Simulation summary

| Compound | Space group | Case | experiment | Method | Calculated band gap [eV] |
|---|---|---|---|---|---|
| tetragonal Ni2CuAl3 | P4mm | uniaxial strain ε = +2.4% along [001] | - | LAK | 0.00 |
| trigonal SiC | P3m1 | +1.12% shear deformation between [0001] and [1-100] | unstrained SiC (6H, P63mc): band gap = 3.0 eV (298 K) | DFT-LDA | 1.64 |
| orthorhombic ordered Al0.5Ga0.5As | Pmn21 | - | - | HSE06 hybrid DFT | 1.82 |
| tetragonal CsAgO | I4/mmm | +1% (001) biaxial strain | - | HSE06 hybrid DFT | 2.67 |